DFT results

When the reaction C11H19O2* + H2O → Hthd + OH* at a full inhibitor layer of 2,2,6,6-tetramethyl-3,5-heptanedione (enol) (bound by Hthd + OH* → C11H19O2* + H2O; 1.7 per nm²) on OH-terminated amorphous HfO2 (6.7 OH nm⁻²) (A = 1.19 nm², P = 10 Pa) is calculated with transition-state theory on optB88-vdW//r2SCAN+rVV10 (remark: r2SCAN+rVV10 missed its lab check on layers' densities and losses; crowded by its periodic images; one patch of a glass that a learned potential made), the Arrhenius activation energy for reaction from the adsorbed state (250 °C) is 1.88 eV, the log10 of the surface reaction rate constant relative to the adsorbed state, k in s⁻¹, T = 250 °C is -5.0, the base-10 logarithm of the reverse rate coefficient in s⁻¹ at 250 °C is 12.3 and the log10 γ (γ = reaction probability per collision) at 250 °C is -12.1.